Simulation summary

r2SCAN+rVV10 gives the hexagonal YGa2 (10-11)/cubic perovskite potassium tantalate (110) interface, fit 2 a closest atomic contact across the interface of 1.95 Å and an interface dipole barrier of 0.184 eV. r2SCAN+rVV10 gives the bct indium (101)/hexagonal InGaO3 (0001) interface a closest atomic contact across the interface of 2.24 Å and an interface dipole barrier of -1.22 eV. r2SCAN+rVV10 gives the hexagonal hafnium (10-10)/hexagonal gallium nitride (10-10) interface a closest atomic contact across the interface of 2.01 Å and an interface dipole barrier of -0.406 eV. r2SCAN+rVV10 gives Pm-3m FeCo(110) on Pnma CaH2(011) a closest atomic contact across the interface of 1.72 Å and an interface dipole barrier of 2.41 eV. r2SCAN+rVV10 predicts that Cmcm Y3Ge4(001) on P-4m2 InGaSb2(100) [zincblende (110)] has a closest atomic contact across the interface of 2.46 Å and an interface dipole barrier of -0.514 eV. r2SCAN+rVV10 predicts that the trigonal silver subfluoride (01-11)/tetragonal zinc fluoride (100) interface has a closest atomic contact across the interface of 1.98 Å and an interface dipole barrier of -0.995 eV. r2SCAN+rVV10 predicts that the bct indium (101)/cubic zinc aluminate (111) interface has a closest atomic contact across the interface of 2.24 Å. r2SCAN+rVV10 predicts that the face-centered cubic lead (111)/trigonal magnesium iodide (0001) interface has a closest atomic contact across the interface of 3.89 Å and an interface dipole barrier of 0.245 eV. r2SCAN+rVV10 predicts that the hexagonal cobalt (10-10)/orthorhombic magnesium orthosilicate (100) interface has a closest atomic contact across the interface of 2.02 Å and an interface dipole barrier of 2.08 eV. r2SCAN+rVV10 gives the orthorhombic disilicon dinitride oxide (010)/silica (101) [I-42d] interface a closest atomic contact across the interface of 1.63 Å. r2SCAN+rVV10 gives the body-centered cubic niobium (100)/matlockite-type barium hydride chloride (001) interface a closest atomic contact across the interface of 2.64 Å and an interface dipole barrier of 1.02 eV. r2SCAN+rVV10 predicts that P4/mbm Mo3B2(201) on I-42d CuAlTe2(110) has a closest atomic contact across the interface of 2.09 Å and an interface dipole barrier of 0.400 eV. r2SCAN+rVV10 predicts that Fm-3m Al(100) on Ima2 Ba2In2O5(100) has a closest atomic contact across the interface of 1.72 Å and an interface dipole barrier of 1.01 eV. r2SCAN+rVV10 predicts that the rutile-type ruthenium dioxide (100)/trigonal thulium oxysulfide (0001) interface has a closest atomic contact across the interface of 1.97 Å and an interface dipole barrier of 1.04 eV. r2SCAN+rVV10 gives the β-Ta2N (10-10)/orthorhombic disilicon dinitride oxide (110) interface a closest atomic contact across the interface of 2.27 Å and an interface dipole barrier of -0.421 eV. r2SCAN+rVV10 predicts that the body-centered cubic tungsten (100)/hexagonal aluminum nitride (10-10) interface, fit 2 has a closest atomic contact across the interface of 2.34 Å and an interface dipole barrier of 0.856 eV. r2SCAN+rVV10 gives the tetragonal diplatinum silicide (100)/orthorhombic calcium zirconate (010) interface, fit 4 a closest atomic contact across the interface of 1.68 Å and an interface dipole barrier of 1.33 eV. r2SCAN+rVV10 predicts that P-6m2 MoP(10-11) on C2/m HgCdO2(11-1) has a closest atomic contact across the interface of 1.95 Å and an interface dipole barrier of -0.00266 eV. r2SCAN+rVV10 gives the hexagonal lanthanum (0001)/hexagonal aluminum nitride (0001)A interface, fit 3 a closest atomic contact across the interface of 2.40 Å and an interface dipole barrier of 0.139 eV. r2SCAN+rVV10 gives the bct indium (110)/B1 magnesium oxide (100) interface, fit 2 a closest atomic contact across the interface of 2.89 Å and an interface dipole barrier of 0.719 eV. r2SCAN+rVV10 gives the L12 PaIr3 (100)/cubic barium zirconate (100) interface a closest atomic contact across the interface of 2.13 Å and an interface dipole barrier of 1.73 eV. r2SCAN+rVV10 predicts that the B2 PrCd (111)/hexagonal aluminum nitride (0001)B interface, fit 3 has a closest atomic contact across the interface of 2.59 Å and an interface dipole barrier of -0.116 eV. r2SCAN+rVV10 gives the orthorhombic Ir2Si (010)/cubic strontium oxide (100) interface a closest atomic contact across the interface of 1.72 Å and an interface dipole barrier of 3.09 eV. r2SCAN+rVV10 gives Fm-3m ScSe(100) on Fm-3m KF(100) a closest atomic contact across the interface of 2.34 Å and an interface dipole barrier of 3.85 eV. r2SCAN+rVV10 predicts that the cubic MgAu (110)/hexagonal Nb3Te4 (10-10) interface has a closest atomic contact across the interface of 2.72 Å. r2SCAN+rVV10 gives Fm-3m Al(110) on Pnma SnSe(100) a closest atomic contact across the interface of 2.63 Å and an interface dipole barrier of 0.267 eV. r2SCAN+rVV10 gives the D019 trititanium aluminide (0001)/cubic gallium arsenide (110) interface a closest atomic contact across the interface of 2.50 Å and an interface dipole barrier of 0.0594 eV. r2SCAN+rVV10 gives the tetragonal MnIr (112)/cubic strontium titanate (110) interface a closest atomic contact across the interface of 1.83 Å and an interface dipole barrier of 0.0661 eV. r2SCAN+rVV10 predicts that the cubic praseodymium dihydride (111)/hexagonal aluminum nitride (10-10) interface has a closest atomic contact across the interface of 1.67 Å and an interface dipole barrier of -0.708 eV. r2SCAN+rVV10 predicts that the cubic FeCo (110)/cubic strontium titanate (100) interface, fit 2 has a closest atomic contact across the interface of 2.01 Å and an interface dipole barrier of 0.899 eV. r2SCAN+rVV10 gives the body-centered cubic vanadium (110)/monoclinic Gd3BiO3 (20-1) interface a closest atomic contact across the interface of 2.69 Å and an interface dipole barrier of 0.653 eV. r2SCAN+rVV10 predicts that Cmcm ScSi(001) on Fm-3m CaO(100), fit 2 has a closest atomic contact across the interface of 2.10 Å and an interface dipole barrier of 2.05 eV.